vitreous SiO2, one H2O molecule by r2SCAN+rVV10 (remark: this method missed its lab check on average over such films; a learned potential made the glass; in some cells what the saddle joins is unconfirmed, or the barrier is only a lower bound for its path, or the gas only turns or shifts at the saddle, or one of the path's saddles is unconfirmed, so the barrier may be too low, or the top is approximate, as no saddle converged, or a lower path may be missing) → gas permeation barrier, taken as the maximum insertion energy along the easiest path through the glass with respect to the free gas (median of 5 supercells) 0.13 eV, zero-point-corrected permeation barrier (maximum along the most favorable pathway through the glass, referenced to the isolated gas-phase species, median of 5 simulation cells) 0.23 eV, median diffusion activation energy E_D (5 cells, maximum along the most favourable pathway through the glass, measured from the most stable site) 0.63 eV, ZPE-corrected diffusion barrier (highest point on the lowest-barrier path through the glass, relative to the most stable site, median of 5 cells) 0.68 eV